DFT results

Q: What does MACE-MPA-0 (machine-learned potential) give for N3O2SSc6 [C2/m]?
A: The arithmetic mean of the Voigt and Reuss shear moduli is 125.3 GPa, the aggregate Young's modulus Y (VRH) is 303.5 GPa, the maximum zone-centre vibrational frequency of the computational cell is 516.3 cm⁻¹, the mixing enthalpy with respect to R-3m Sc2NO and R-3m Sc2NS is 64.67 meV atom⁻¹, the Poisson's ratio (Hill) is 0.211 and the polycrystalline longitudinal elastic wave velocity v_l is 8.963 km s⁻¹.

Q: What does HSE06 give for Hf2PtSe8Sn [P3m1] (remark: doubtful: it includes the strain energy of another functional's geometry)?
A: The ΔE_f is -0.98 eV atom⁻¹.

Task: estimate the PBEsol result for Li2NaS4Ta [P-42m] (under biaxial strain of +1.5% in the (001) plane).
Answer: strain-induced change in total energy 1.256 meV atom⁻¹ and average in-plane normal stress (+ tensile, − compressive) 0.418 GPa

Task: estimate the SevenNet-l3i5 (machine-learned potential) result for Ca3GeO5 [P-43m].
Answer: arithmetic mean of the Voigt and Reuss shear moduli 24.71 GPa, aggregate Young's modulus Y (VRH) 68.03 GPa, c11 116.0 GPa, c12 79.69 GPa, c44 30.36 GPa and Poisson's ratio (Hill) 0.377

Task: estimate the WC result for AgGaGeSe4 [I-4].
Answer: electron effective mass 0.12 m0

Task: estimate the r2SCAN result for CuAl2-type FeGe2 (under an applied pressure of 3 GPa).
Answer: lowest optical phonon frequency at Γ (imaginary shown as negative) 137.7 cm⁻¹

Task: estimate the HSE06 result for CsSbSr [P4/nmm].
Answer: electron effective mass 0.23 m0

Task: estimate the PET-MAD-S 1.6+D3(BJ) (machine-learned potential) result for Cl5Cs2ISn [I4mm].
Answer: volume per atom 33.2 Å³ per atom